{"formula": "InPS₃Se", "sg": "P1", "xc": "DFT (PBEsol)", "polycrystalline transverse sound velocity [km/s]": 1.831, "θ_D^el [K]": 207.8}
{"formula": "La₂Ni₃MnGa₄", "sg": "P4̄m2", "xc": "r2SCAN meta-GGA", "polycrystalline transverse sound velocity [km/s]": 1.897, "θ_D^el [K]": 243.2}
{"formula": "MgCd₃S₃Se", "sg": "Fmmm", "xc": "MACE-MPA-0 (machine-learned potential)", "polycrystalline transverse sound velocity [km/s]": 2.427, "θ_D^el [K]": 292.8}
{"formula": "Sc₅HfMn₄", "sg": "P4/mmm", "xc": "r2SCAN meta-GGA", "polycrystalline transverse sound velocity [km/s]": 2.664, "θ_D^el [K]": 323.3}
{"formula": "CaZnAs", "sg": "C2/m", "xc": "r2SCAN meta-GGA", "polycrystalline transverse sound velocity [km/s]": 2.560, "θ_D^el [K]": 300.2}
{"formula": "KAuCdS₂", "sg": "P2/c", "xc": "DFT (PBEsol)", "polycrystalline transverse sound velocity [km/s]": 1.314, "θ_D^el [K]": 149.4}
{"formula": "HfFe₂Pd₉", "sg": "P4/mmm", "xc": "DFT (PBEsol)", "polycrystalline transverse sound velocity [km/s]": 2.612, "θ_D^el [K]": 356.7}
{"formula": "CaLaFe₄Ge₄", "sg": "P4/mmm", "xc": "DFT (PBEsol)", "polycrystalline transverse sound velocity [km/s]": 2.741, "θ_D^el [K]": 359.0}
{"formula": "NbSe₂", "sg": "Pa3̄", "xc": "GFN1-xTB (tight binding)", "polycrystalline transverse sound velocity [km/s]": 1.817, "θ_D^el [K]": 226.2, "measured": "NbSe2 (P63/mmc): Debye temperature 210 K"}
{"formula": "MoCo7", "sg": "P-6m2", "xc": "r2SCAN meta-GGA", "remark": "doubtful", "polycrystalline transverse sound velocity [km/s]": 2.975, "θ_D^el [K]": 444.2}
{"formula": "MgAgInSe₂S", "sg": "P1", "case": "P1 chemical order, 56% hetero-pairs", "xc": "MACE-MPA-0 (machine-learned potential)", "polycrystalline transverse sound velocity [km/s]": 1.730, "θ_D^el [K]": 193.0}
{"formula": "Mg₅S₃Se₂", "sg": "Immm", "xc": "DFT (PBEsol)", "polycrystalline transverse sound velocity [km/s]": 3.854, "θ_D^el [K]": 479.8}